Simulation summary

Cd4Nb (I4/mmm)
functional: G₀W₀@r2SCAN
lifetime of electrons at 2 eV by G0W0: 7.1 fs
inelastic mean free path of electrons at 2 eV by G0W0: 3.7 nm
inelastic mean free path of electrons at 5 eV by G0W0: 1.9 nm
lifetime of holes at 2 eV by G0W0: 5.6 fs
inelastic mean free path of holes at 2 eV by G0W0: 3.6 nm

Al2SbTe (P-3m1), temperature: 300
functional: r2SCAN+rVV10
lattice thermal conductivity in r2SCAN with dispersion forces at 300 K in the best direction: 20.4 W/(m K)
mean lattice thermal conductivity with one isotope of each element at 300 K by the Boltzmann equation in r2SCAN: 15.16 W/(m K)
share of the heat-carrying phonons' scattering that is by four-phonon collisions at 300 K by the Boltzmann equation in r2SCAN: 12.0 %
free path beyond which half of the heat is carried at 300 K by the Boltzmann equation in r2SCAN: 112.2 nm
lattice thermal conductivity along a at 300 K by the Boltzmann equation in r2SCAN: 20.45 W/(m K)
lattice thermal conductivity along b at 300 K by the Boltzmann equation in r2SCAN: 20.45 W/(m K)

B4W3 (Cmmm)
functional: DFT-PBEsol
density: 13.90 g/cm³
energy above competing phases: 189 meV/atom
states at Fermi level: 0.39 per eV per atom

Ge2LaPt (Immm)
functional: DFT (r2SCAN)
formation energy: -0.99 eV per atom

FNO2 (Cc), (10-1)-oriented surface
functional: r2SCAN+rVV10
surface energy: 0.14 J/m²

Ag2O4PtZn (P-31m)
functional: G₀W₀@r2SCAN, before the exciton
computed band gap by G0W0, before the exciton: 0.97 eV

PdTe2 (P-3m1)
functional: r2SCAN+rVV10
shear modulus: 27 GPa
Young's modulus: 70 GPa

CuRbSe3Te (P2_12_12_1)
functional: DFT (r2SCAN)
volume: 29.2 Å³ per atom

BeS3Si (I-42d)
functional: hybrid DFT (HSE06)
computed band gap: 3.66 eV

Ge3Ni2O8 (C2/m)
functional: r2SCAN+U
formation energy: -1.66 eV per atom

Hg3Mo8Se16 (R3m)
functional: HSE06 with spin-orbit coupling
computed band gap: 1.35 eV

Co4LuZr (F-43m), (100)-oriented surface, without spin polarization
functional: DFT-PBEsol
surface energy: 2.39 J/m²

Be5N6Si2 (Pmma)
functional: DFT (r2SCAN)
Debye mean of the sound speeds: 8.78 km/s
highest sound speed in any direction: 13.67 km/s
lowest sound speed in any direction: 6.43 km/s
acoustic impedance of a polycrystal: 39.7 MRayl
least lattice thermal conductivity at 300 K by Cahill's model: 1.88 W/(m K)

Ag4Bi2O5 (Pnna)
functional: hybrid DFT (HSE06)
computed least direct gap: 2.91 eV

O4Sn2Ti (P4_2/mbc)
functional: r2SCAN+U
net magnetic moment: 0.00 μB per atom

O5Sn2Zn (Pmn2_1), temperature: 300
functional: DFT (r2SCAN)
lattice thermal conductivity along c at 300 K by the Boltzmann equation in r2SCAN: 14.74 W/(m K)

MnO6Pt3 (Cmmm)
functional: r2SCAN+U
density: 10.69 g/cm³
energy above competing phases: -25 meV/atom

CoFe3Rh8O16 (P-4m2)
functional: r2SCAN+U
net magnetic moment: 0.04 μB per atom

Cu2HgSSiTe3 (Cm)
functional: AMSET without the carriers' screening of phonons (r2SCAN's bands fitted to HSE06's, with spin-orbit coupling)
mobility of holes at 300 K by AMSET: 162 cm²/(V s)
peak power factor with holes at 300 K by AMSET: 5.7 μW/(cm K²)
Seebeck coefficient with 10¹⁹ holes per cm³ at 300 K by AMSET: 184 μV/K
peak figure of merit with holes at 300 K for an assumed lattice: 0.15
mobility of holes at 300 K by AMSET along the second-best axis: 104 cm²/(V s)
rate at which polar phonons scatter holes in the pure crystal at 300 K: 33.4 per ps

CdBe5Pd2Te8 (P-4m2), temperature: 300
functional: Boltzmann equation in PET-MAD, on a structure that the potential relaxed and DFT didn't
share of the lattice thermal conductivity that is tunnelling between modes at 300 K by the Boltzmann equation in a learned potential: 1.83 %
share of the heat-carrying phonons' scattering that is by four-phonon collisions at 300 K by the Boltzmann equation in a learned potential: 9.7 %
free path beyond which half of the heat is carried at 300 K by the Boltzmann equation in a learned potential: 41.0 nm
lattice thermal conductivity along a at 300 K by the Boltzmann equation in a learned potential: 9.45 W/(m K)
lattice thermal conductivity along b at 300 K by the Boltzmann equation in a learned potential: 9.45 W/(m K)
lattice thermal conductivity along c at 300 K by the Boltzmann equation in a learned potential: 1.72 W/(m K)

BaPd2P2 (I4/mmm)
functional: DFT (r2SCAN)
net magnetic moment: 0.00 μB per atom

NiSb2 (Pnnm), double counting: fixed, kelvin: 600, wavelength: 633
functional: r2SCAN+DMFT at 600 K with no U on the anions and a fixed double counting, paramagnetic, from the conductivity under 0.5 eV
plasma energy of the conductivity under 0.5 eV by DMFT: 5.20 eV

AgAlAs4Si2 (I-42m), (100)-oriented surface
functional: DFT (r2SCAN)
surface energy: 0.56 J/m²

MgSc5S6 (P-3m1)
functional: DFT (r2SCAN)
volume: 17.7 Å³ per atom